PdPtSn in P31m, neutral Pt-on-Sn antisite (next to 6 Pd and 3 Pt), 27-atom cell
functional: r2SCAN
density of states within about 0.4 eV of the Fermi level: 0.395 states/eV per atom

Sc6Ga2N in #225, germanium substituting for gallium (Ge_Ga), 1 in 8
functional: r2SCAN
density of states within about 0.4 eV of the Fermi level: 0.879 states/eV per atom

YPd6Ga4 in #187, neutral gallium vacancy (V_Ga) (9-fold site), 33-atom cell
functional: optB88-vdW
density of states within about 0.4 eV of the Fermi level: 0.402 states/eV per atom

Au5Sn in R32
functional: r2SCAN
density of states within about 0.4 eV of the Fermi level: 0.275 states/eV per atom

YRuSi in P4/nmm, neutral Ru interstitial, 24-atom cell
functional: HSE06
density of states within about 0.4 eV of the Fermi level: 0.450 states/eV per atom

LaCo2BP in #107
functional: HSE06
density of states within about 0.4 eV of the Fermi level: 0.349 states/eV per atom

HfTiGaC in #164
functional: HSE06
density of states within about 0.4 eV of the Fermi level: 0.269 states/eV per atom

HfRuNiZn in #47, cobalt substituting for nickel (Co_Ni), 1 in 8
functional: PBEsol
density of states within about 0.4 eV of the Fermi level: 0.306 states/eV per atom